First-principles data

formula & symmetry & system & method & result \\
\hline
ordered Hf$_{0.5}$Ti$_{0.5}$Si & - & (010) thin film, about 10 Å thick (on the ordered crystal's own axes), with Nb for the outermost Hf & DFT-PBE & mean distance to the closest neighbouring atom 2.506 Å; thickness d from the bottommost to the topmost atom 9.234 Å; nearest-neighbour separation between a substitutional atom and the host film 2.476 Å \\
Al2Cu & P-3m1 & (10-10) surface, 7.4 Å film & DFT-PBEsol & mean distance to the closest neighbouring atom 2.467 Å; z$_{max}$ − z$_{min}$ of the slab's atomic positions 6.107 Å; shortest interatomic distance d$_{min}$ 2.458 Å \\
InAl2 & P-3m1 & (10-10) surface, 8.0 Å film & DFT-PBE & mean distance to the closest neighbouring atom 2.797 Å; z$_{max}$ − z$_{min}$ of the slab's atomic positions 6.486 Å; shortest interatomic distance d$_{min}$ 2.644 Å \\
Ga$_3$As$_2$Sb (11-20) surface & P3m1 & 6.3 Å film & DFT-PBE & mean distance to the closest neighbouring atom 2.522 Å; z$_{max}$ − z$_{min}$ of the slab's atomic positions 4.978 Å; shortest interatomic distance d$_{min}$ 2.471 Å \\